When In4BP5 (space group R3m, #160) is calculated with r2SCAN meta-GGA, the density is 4.503 g/cm³, the mean distance to the nearest neighbour is 2.383 Å, the lattice constant a is 4.013 Å, the lattice constant c is 49.57 Å and the mean distance from the In site to its 4 nearest neighbours is 2.515 Å. When V2Mn (space group I4/mmm, #139) is calculated with MS-B86bl, the density of states within about 0.2 eV of the Fermi level is 0.487 states/eV per atom and the mean Fermi velocity is 4.974 10⁵ m/s. When Ti3Pd5 (space group P4/mmm, #123) (ε_biax = +1.6% in the (110) plane) is calculated with HSE12s, the energy relative to the unstrained cell is 7.254 meV/atom and the mean in-plane stress, positive in tension is 4.501 GPa. We ran AM05 on MnCo5Pt2 (space group I4/mmm, #139) and found that its density of states within about 0.2 eV of the Fermi level is 1.260 states/eV per atom, its spin polarisation near the Fermi level is -47.35 % and its largest spin moment on one atom is 3.116 μB.